DFT results

PBEsol predicts that TiO2 (titanium(IV) oxide) in P3221 has an electron band mass of 1.15 m₀. When TiO2 (anatase, I41/amd) is measured, the electron mass is 1 m_e (approximate).
PET-OMat-S (machine-learned potential) predicts that Pt3PdSi4 in Pm has a ΔH_f of -0.64 eV/atom.
PBEsol predicts that Zn8S5Se3 in P3m1 ((0001)-plane biaxial strain: +2%, cell clamped out of plane) has a reciprocal of the direction-averaged inverse hole effective mass of 0.388 m₀, a strain energy of 7.756 meV per atom and an average in-plane stress (σ_xx + σ_yy)/2 (tensile > 0) of 3.159 GPa.
PBE+D3(BJ) gives CrI2 in P21 (remark: doubtful: the gap is so narrow that the bands may be inverted) an electron band mass of 0.88 m₀.
PBE predicts that Sc2PtNi2Si2 in Pbam has a highest spin moment of any atom of 0.000 μB.
PBE0@PBE gives WMoS4 in P-3m1 (-3% biaxial strain in the (0001) plane) a theoretical minimum direct energy gap of 3.346 eV. In the lab, unstrained Mo0.5W0.5S2 (alloy, P63/mmc) shows a smallest direct gap of 1.86 eV (300 K, A exciton transition energy, exciton binding not added).
PET-OMat-S (machine-learned potential) gives HfMoN2 in P-6m2 (+1.6% uniaxial deformation along [1-100]) an atomic volume of 12.7 Å3/atom.
PBE predicts that RuPb2TaO6 in Fm-3m has a mean density of states in a window of roughly ±0.2 eV centred on E_F of 0.333 states/eV per atom, a spin polarization near E_F of -81.51 % and a highest spin moment of any atom of 0.759 μB.